Simulation summary

Compound	Space group	Functional	Result
monoclinic Sr$_7$W$_4$O$_{19}$	C2/m	r2SCAN meta-GGA	elastic constant C$_{44}$ 49.0 GPa; elastic constant C$_{55}$ 70.0 GPa; elastic constant C$_{66}$ 27.1 GPa; elastic constant C$_{15}$ -4.9 GPa; elastic constant C$_{25}$ -9.8 GPa; elastic constant C$_{35}$ 4.5 GPa
monoclinic LaMgInBi$_3$	P2$_1$/m	r2SCAN+rVV10	elastic constant C$_{46}$ -1.2 GPa
monoclinic RbAu(SeO$_4$)$_2$	C2/m	r2SCAN meta-GGA	elastic constant C$_{46}$ 3.6 GPa
orthorhombic Zr$_6$RhCu$_5$	Cmmm	r2SCAN meta-GGA	elastic constant C$_{11}$ 183 GPa; elastic constant C$_{12}$ 94.4 GPa; elastic constant C$_{13}$ 118 GPa; elastic constant C$_{22}$ 179 GPa; elastic constant C$_{23}$ 113 GPa; elastic constant C$_{33}$ 167 GPa
orthorhombic Sr$_2$Cu$_5$Al$_5$	Amm2	r2SCAN meta-GGA	elastic constant C$_{11}$ 148 GPa; elastic constant C$_{12}$ 30.7 GPa; elastic constant C$_{13}$ 62.2 GPa; elastic constant C$_{22}$ 127 GPa; elastic constant C$_{23}$ 50.8 GPa; elastic constant C$_{33}$ 116 GPa
tetragonal Ba$_4$Nb$_3$O$_{10}$	I4/mmm	r2SCAN meta-GGA	elastic constant C$_{11}$ 285 GPa; elastic constant C$_{12}$ 82.3 GPa; elastic constant C$_{13}$ 87.6 GPa; elastic constant C$_{33}$ 255 GPa; elastic constant C$_{44}$ 57.1 GPa; elastic constant C$_{66}$ 73.7 GPa
triclinic LaCuW$_2$O$_8$	P-1	r2SCAN meta-GGA	elastic constant C$_{45}$ -14.0 GPa; elastic constant C$_{46}$ -4.9 GPa; elastic constant C$_{56}$ 4.3 GPa
triclinic AgCo$_2$F$_6$	P-1	r2SCAN+U	elastic constant C$_{24}$ -7.0 GPa; elastic constant C$_{25}$ 3.3 GPa; elastic constant C$_{26}$ 5.1 GPa; elastic constant C$_{34}$ -2.7 GPa; elastic constant C$_{35}$ 6.4 GPa; elastic constant C$_{36}$ 0.2 GPa